First-principles data

Task: estimate the r2SCAN meta-GGA result for monoclinic Mn4Dy3CaB16 [Pm].
Answer: volumetric mass density 6.60 g/cm3, formation energy with respect to competing phases 3 meV/atom and D(EF) 0.25 per eV per atom

Q: What does r2SCAN+rVV10 give for monoclinic VNbTe2Cl6O2F8 [Cm]?
A: The volumetric mass density is 3.49 g/cm3, the formation energy with respect to competing phases is 34 meV/atom and the E_coh is 3.96 eV/atom.

Task: estimate the r2SCAN+rVV10 result for hexagonal NaK2Te2I [P6_3/mmc].
Answer: volumetric mass density 3.40 g/cm3, formation energy with respect to competing phases 49 meV/atom and E_coh 2.72 eV/atom

Q: What does DFT (PBEsol) give for tetragonal MoSc7N8 [P4/mmm]?
A: The volumetric mass density is 5.02 g/cm3, the formation energy with respect to competing phases is 0 meV/atom and the D(EF) is 0.13 per eV per atom.

Q: What does r2SCAN+D4 give for PtBi2 [P31m]?
A: The volumetric mass density is 12.97 g/cm3, the formation energy with respect to competing phases is 56 meV/atom and the D(EF) is 0.31 per eV per atom.
Measurements on PtBi2 (pyrite, Pa-3) find a density of 13.526 g/cm³ (298 K).

Task: estimate the r2SCAN meta-GGA result for rock-salt ScSe [Fm-3m].
Answer: volumetric mass density 5.06 g/cm3, formation energy with respect to competing phases 33 meV/atom, E_coh 5.08 eV/atom and D(EF) 0.60 per eV per atom

Q: What does r2SCAN meta-GGA give for CsTi4Ge2Si2Te4 [Cmmm]?
A: The volumetric mass density is 5.22 g/cm3, the formation energy with respect to competing phases is 29 meV/atom, the E_coh is 4.26 eV/atom and the D(EF) is 0.35 per eV per atom.

Task: estimate the r2SCAN meta-GGA result for hexagonal Sc3B4O [P-6m2].
Answer: volumetric mass density 3.88 g/cm3, formation energy with respect to competing phases 59 meV/atom, E_coh 6.41 eV/atom and D(EF) 0.34 per eV per atom

Task: estimate the r2SCAN meta-GGA result for monoclinic CdAg2GeTe4 [Pc].
Answer: volumetric mass density 5.86 g/cm3, formation energy with respect to competing phases -6 meV/atom and E_coh 2.69 eV/atom

Q: What does r2SCAN meta-GGA give for tetragonal BiZnKSb [I4/mmm]?
A: The volumetric mass density is 5.58 g/cm3, the formation energy with respect to competing phases is 92 meV/atom, the E_coh is 2.09 eV/atom and the D(EF) is 0.30 per eV per atom.

Task: estimate the DFT (PBEsol) result for tetragonal W4NbGe2Si8 [I4/mmm].
Answer: volumetric mass density 9.59 g/cm3, formation energy with respect to competing phases 38 meV/atom and D(EF) 0.17 per eV per atom

Q: What does DFT (PBEsol) give for Hf3ZrO8 [P-42m]?
A: The volumetric mass density is 9.51 g/cm3 and the formation energy with respect to competing phases is 41 meV/atom.

Task: estimate the r2SCAN meta-GGA result for rhombohedral Al2ZnSi4P2S [R3m].
Answer: volumetric mass density 2.66 g/cm3, formation energy with respect to competing phases 54 meV/atom and E_coh 4.15 eV/atom

Task: estimate the r2SCAN+rVV10 result for cubic zirconium selenite (Zr(SeO3)2) [Pa-3].
Answer: volumetric mass density 3.64 g/cm3, formation energy with respect to competing phases 24 meV/atom and E_coh 4.96 eV/atom
In the lab, Zr(SeO3)2 (phase not stated) shows a density of 4.3 g/cm³.

Task: estimate the r2SCAN meta-GGA result for cubic Sn17Ge6 [I-43m].
Answer: volumetric mass density 5.05 g/cm3, formation energy with respect to competing phases 117 meV/atom and E_coh 3.30 eV/atom

Task: estimate the r2SCAN+U result for monoclinic MoO5P [Cc].
Answer: volumetric mass density 3.96 g/cm3 and formation energy with respect to competing phases 6 meV/atom
As measured, MoO5P (P4/n) has a density of 4.19 g/cm³ (single crystal, X-ray density, X-ray diffraction).